Computed values

* polar orthorhombic ZrO₂ (space group 29) with a cation-site Ti fraction of 6.25%, (001) film at +2% biaxial strain, one quasi-random Zr30Ti2O64 cell: r2SCAN+rVV10 effective coordination number (ECN) of Ti 5.3, mean interatomic distance from Ti to its bonded neighbors 1.975 Å, effective coordination number (ECN) of Zr 6.5, mean interatomic distance from Zr to its bonded neighbors 2.148 Å, effective coordination number (ECN) of O 3.2, mean interatomic distance from O to its bonded neighbors 2.135 Å
* periodic (111) heterostructure of alternating SrTiO₃ and SrZrO₃ perovskite layers, 3 and 1 cation planes in turn, stress-free, space group P-1: r2SCAN+rVV10 (remark: not checked against measurements) ECN of Ti 6, maximum displacement of titanium atoms from their ideal sites 0.04 Å, ⟨Zr–X⟩ bond length 2.068 Å, shortest nearest-neighbour bond length at Zr sites 2.063 Å, ECN of Zr 6, maximum displacement of zirconium atoms from their ideal sites 0.00 Å
* rutile TiO2 with 3 Ga for Ti and 3 Ta for Ti in 8 formula units, one quasi-random cell, stress-free, space group Imm2: r2SCAN+rVV10 (remark: not checked against measurements) ECN of Ti 5.6, maximum displacement of titanium atoms from their ideal sites 0.19 Å, ⟨Ta–X⟩ bond length 1.976 Å, shortest nearest-neighbour bond length at Ta sites 1.904 Å, ECN of Ta 5.8, maximum displacement of tantalum atoms from their ideal sites 0.13 Å
* rutile TiO2 with 1 Mg for Ti and 1 O vacancy in 8 formula units, lowest arrangement found, (101) film clamped to the lattice of MoO2, space group P1: r2SCAN+rVV10 (remark: not checked against measurements; for one orientation of the dopants) ECN of Ti 5.1, maximum displacement of titanium atoms from their ideal sites 0.44 Å, maximum displacement of oxygen atoms from their ideal sites 0.19 Å
* rutile TiO₂ supercell (8 formula units) containing 1 oxygen vacancy and 2 Al substituting for Ti, lowest arrangement found, (100) film at 0% biaxial strain, space group Cm: r2SCAN+rVV10 (remark: not checked against measurements) ECN of Ti 5.4, maximum displacement of titanium atoms from their ideal sites 0.44 Å, maximum displacement of oxygen atoms from their ideal sites 0.28 Å
* polar orthorhombic (Pca21) Hf0.5Zr0.5O2 with Ge on 3.12% of the cation sites and Ti on 3.12% of the cation sites, stress-free, one quasi-random Hf15Zr15GeTiO64 cell: r2SCAN+rVV10 effective coordination number (ECN) of Ti 5.8, mean interatomic distance from Ti to its bonded neighbors 2.004 Å, effective coordination number (ECN) of O 3.3, mean interatomic distance from O to its bonded neighbors 2.118 Å
* perovskite-type PbTiO₃, (001) film at 0% biaxial strain, space group Amm2: r2SCAN+rVV10 (remark: not checked against measurements) ECN of Ti 5.1, maximum displacement of titanium atoms from their ideal sites 0.25 Å, maximum displacement of oxygen atoms from their ideal sites 0.02 Å
* non-polar orthorhombic (Pbcn) Hf0.5Zr0.5O2 with Ti on 6.25% of the cation sites, stress-free, one quasi-random Hf15Zr15Ti2O64 cell: r2SCAN+rVV10 effective coordination number (ECN) of Ti 5.6, mean interatomic distance from Ti to its bonded neighbors 1.967 Å, effective coordination number (ECN) of Hf 5.8, mean interatomic distance from Hf to its bonded neighbors 2.079 Å, effective coordination number (ECN) of Zr 5.8, mean interatomic distance from Zr to its bonded neighbors 2.095 Å
* perovskite-type SrTiO₃, (111) film clamped to the lattice of SrNbO3, space group Cc: r2SCAN+rVV10 (remark: not checked against measurements) ECN of Ti 5.4, maximum displacement of titanium atoms from their ideal sites 0.18 Å, maximum displacement of oxygen atoms from their ideal sites 0.14 Å
* rutile TiO₂ with 1 Ti replaced by Sc and 1 O by F in a supercell of 8 formula units, lowest arrangement found, stress-free, space group Imm2: r2SCAN+rVV10 (remark: not checked against measurements) ECN of Ti 5.7, maximum displacement of titanium atoms from their ideal sites 0.18 Å, maximum displacement of fluorine atoms from their ideal sites 0.01 Å, maximum displacement of oxygen atoms from their ideal sites 0.12 Å
* Ti-doped m-HfO₂ (P21/c), 3.12 cat% Ti, stress-free, one quasi-random Hf31TiO64 cell: r2SCAN+rVV10 effective coordination number (ECN) of Ti 5.9, mean interatomic distance from Ti to its bonded neighbors 2.017 Å, effective coordination number (ECN) of Hf 6.7, mean interatomic distance from Hf to its bonded neighbors 2.125 Å, effective coordination number (ECN) of O 3.4, mean interatomic distance from O to its bonded neighbors 2.122 Å
* Ti-doped m-HfO₂ (P21/c), 6.25 cat% Ti, clamped to the polar phase's (001) plane at +3% biaxial strain, in its own lowest orientation, one quasi-random Hf30Ti2O64 cell: r2SCAN+rVV10 effective coordination number (ECN) of Ti 5.4, mean interatomic distance from Ti to its bonded neighbors 1.996 Å, effective coordination number (ECN) of Hf 6.6, mean interatomic distance from Hf to its bonded neighbors 2.128 Å, effective coordination number (ECN) of O 3.4, mean interatomic distance from O to its bonded neighbors 2.122 Å